First-principles data

PET-OMat-S (machine-learned potential) run on FeHf4 (I4/m), (100)-oriented surface, t_film = 3.8 Å finished: surface energy γ = 1.89 J m⁻²
MACE-MPA-0 (machine-learned potential) run on Ag6CsRbSTe3 (Cm) finished: heat of formation = -0.40 eV per atom
BEEF-vdW run on Ni5RhTi6 (C2/m), (100)-oriented surface, t_film = 6.4 Å finished: workfunction = 4.11 eV
HSEsol run on Mg2Pb3S4Se (R-3m), (11-20)-oriented surface, t_film = 8.0 Å (remark: doubtful: the cells may differ in a second way, such as a distortion that only some of them made, so their differences needn't come from the stated change) finished: computed band-gap energy = 2.36 eV
HSE12s run on BaGa4Mg (P6/mmm) finished: computed band-gap energy = 0.00 eV
LDA run on As4Cu2Mg2Sr3 (P-3m1), Ca on the Mg site (Ca(Mg)), sublattice concentration 1/8 (remark: doubtful: it includes the strain energy of another functional's geometry) finished: substitutional energy = -0.16 eV
MACE-MPA-0 (machine-learned potential) run on Ta2W2MoSi10 (Fmm2), neutral Si vacancy (next to 3 Mo, 5 Si, 1 Ta and 1 W), 45-atom cell, from the pure elements finished: formation energy E_f = 2.02 eV
vdW-DF run on Al2In3P3Sb2 (Cm), N on the P site (N(P)) (site 3 of 3), sublattice concentration 1/9 (remark: doubtful: it includes the strain energy of another functional's geometry) finished: substitutional energy = 0.48 eV
r2SCAN run on ClKORb2 (Cmcm), (110)-oriented surface, t_film = 7.9 Å finished: surface energy γ = 0.27 J m⁻²
rev-vdW-DF2 run on O6Ra2SnZr (Fm-3m), neutral Zr vacancy (V(Zr)), 40-atom supercell, elemental reference states (remark: doubtful: it includes the strain energy of another functional's geometry) finished: formation energy E_f = 16.28 eV
r2SCAN run on Al3Rh (P63/mmc), Ga on the Al site (Ga(Al)) (3-fold site), sublattice concentration 1/24 finished: mean density of states in a window of roughly ±0.4 eV centred on EF = 0.194 states/eV per atom
LAK run on CaLiSi2 (Pnma), Mg on the Li site (Mg(Li)), dopant: Mg, 12.5% finished: mean density of states in a window of roughly ±0.4 eV centred on EF = 0.243 states/eV per atom